First-principles data

## GeTi₃O₈ (R3m, #160), +3.6% biaxial strain in the (0001) plane, other dimensions held
LDA results
mean electron mass: 1.27 electron masses

## In₂AlGaO₆ (R3, #146), -2% biaxial strain in the (0001) plane
PBE+D3 results
mean electron mass: 0.23 electron masses

## 14H-SiC (P3m1), +1.6% biaxial strain in the (0001) plane, other dimensions held
GFN1-xTB (tight binding) results
mean electron mass: 0.65 electron masses
experiment: unstrained SiC (α, wurtzite, P63mc): electron mass 0.6 m_e

## NbS₂Cl₂ (C2/m, #12), -3.6% uniaxial strain along [001]
r²SCAN results
remark: doubtful
mean electron mass: 0.86 electron masses

## As₂S₃ (C2/m, #12)
PBE+rVV10L results
mean electron mass: 0.32 electron masses

## B6Sb (R-3m)
PBE results
mean electron mass: 0.22 electron masses

## Ga4Al3N7 (R3m)
LDA results
mean electron mass: 0.23 electron masses

## Sn₃PtS₈ (R-3m, #166)
PBE results
mean electron mass: 0.53 electron masses

## MgSnO₂ (P4mm, #99)
rev-vdW-DF2 results
mean electron mass: 0.63 electron masses

## KBiTi₂O₆ (Fm-3m, #225)
mBJ results
mean electron mass: 0.35 electron masses

## CoSbS (P2₁3, #198), -0.5% uniaxial strain along [001]
LDA results
mean electron mass: 3.76 electron masses

## LiNbO₃ (R-3, #148), on the lattice of LiAsO3
vdW-DF-cx results
remark: doubtful
mean electron mass: 1.47 electron masses

## PbSrHf₂O₆ (Pmm2, #25)
PBEsol results
remark: doubtful
mean electron mass: 1.09 electron masses

## Cs₅RbBr₆ (P2/m, #10)
AM05 results
mean electron mass: 0.33 electron masses

## InGa3Se2S2 (P3m1)
LDA results
mean electron mass: 0.12 electron masses

## WMo₃Se₆Te₂ (P3m1, #156), +2% uniaxial strain along [1-100]
rev-vdW-DF2 results
remark: doubtful
mean electron mass: 0.74 electron masses

## GaLu₃O₆ (R3, #146)
PBEsol results
mean electron mass: 0.37 electron masses

## zinc-blende AlP (F-43m, #216), +1.6% biaxial strain in the (001) plane, other dimensions held
PBE+D3(BJ) results
mean electron mass: 0.33 electron masses

## Mg₃Zn₅O₈ (Pm, #6), +0.75% shear strain between [001] and [010]
PBEsol+D3 results
remark: doubtful: the differences between the cells may be largely numerical noise or rounding
mean electron mass: 0.24 electron masses

## CdF2, sheet, +3.2% uniaxial strain along a shortest lattice vector
RPBE results
mean electron mass: 0.58 electron masses

## Zn₄S₃Te (Cm, #8)
revPBE results
mean electron mass: 0.15 electron masses

## GeSiO₄ (P2₁, #4), -3.6% biaxial strain in the (100) plane, other dimensions held
PBE results
mean electron mass: 0.56 electron masses

## MgCdSn2O6 (R3), -1% biaxial strain in the (0001) plane
PBEsol+D3 results
mean electron mass: 0.22 electron masses

## Zn₂GaAl₃O₈ (Cm, #8)
PBE results
mean electron mass: 0.29 electron masses

## ZrNBr, two-dimensional (2D) nanosheet, -2% biaxial strain in its plane
RPBE results
mean electron mass: 0.56 electron masses

## Mg₄Zn₄S₅Se₃ (R3m, #160)
PBE results
mean electron mass: 0.18 electron masses

## HgZn3S2Se2 (P3m1)
PBE results
mean electron mass: 0.08 electron masses

## Pb4S2TeSe (Pm)
LDA results
remark: doubtful: the gap is so narrow that the bands may be inverted
mean electron mass: 0.39 electron masses

## Sn2Ge2SeTe3 (Cm)
r²SCAN results
mean electron mass: 0.20 electron masses

## SrHfTa₂O₈ (Cm, #8), -0.75% biaxial strain in the (001) plane
PBE results
mean electron mass: 0.98 electron masses

## BAl₅N₅P (P3m1, #156), +2.4% uniaxial strain along [0001]
PBEsol results
mean electron mass: 0.64 electron masses

## GeSnS2Se2, sheet, +1.2% biaxial strain in its plane
PBEsol results
remark: doubtful: the gap is so narrow that the bands may be inverted
mean electron mass: 0.33 electron masses